Calculated properties

Crystal	Symmetry	Theory	Result	lab value
C6H12CuN2O8	Fdd2, No. 43	r²SCAN+rVV10	magnetization 0.047 T	-
UY5N6	C2/m, No. 12	r2SCAN	magnetization 0.069 T; spin polarisation at the Fermi level 12 %	-
Pu2TeF3	C2/m, No. 12	r2SCAN	magnetization 1.10 T; spin polarisation at the Fermi level 100 %	-
PuSbO6H2	P-1, No. 2	r2SCAN	magnetization 0.32 T	-
Ga2PdSr8	C2/m, No. 12	r2SCAN	magnetization 0.014 T; spin polarisation at the Fermi level -10 %	-
Y2Co(SO4)2(TeO3)2	P-1	r²SCAN+U	magnetization 0.12 T	-
CuAg6F8	C2/m, No. 12	r2SCAN	magnetization 0.055 T	-
Zr6NiZn5	Immm	r2SCAN	magnetization 0.11 T; spin polarisation at the Fermi level -42 %	-
CrTi4Se8	R-3m	r2SCAN	magnetization 0.23 T; spin polarisation at the Fermi level 64 %	-
PdCo	R-3m, No. 166	r2SCAN	magnetization 1.00 T; spin polarisation at the Fermi level -76 %	PdCo (phase not stated): saturation moment per atom = 1.16 μB
AlLaCa2N	P4/mmm, No. 123	r2SCAN	magnetization 0.060 T; spin polarisation at the Fermi level -51 %	-
Sn3AuLa5	P63/mcm, No. 193	r2SCAN	magnetization 0.077 T; spin polarisation at the Fermi level 68 %	-